Computed values

Ir(111) surface with a 1/4 ML (2×2) oxygen overlayer in fcc hollow sites, surface O atom (bonded to 3 Ir, and to Si of the adsorbate; 0.3 Å above the adsorbate-free surface's top heavy atom) beside intact adsorbed SiBr4, coverage 0.98 per nm² / r²SCAN on r²SCAN+rVV10 geometries (remark: at best metastable, as a reacted form is lower) / Bader charge of O (ground state) -1.20 e / Bader charge of O (with the core hole, counting its charge) -0.85 e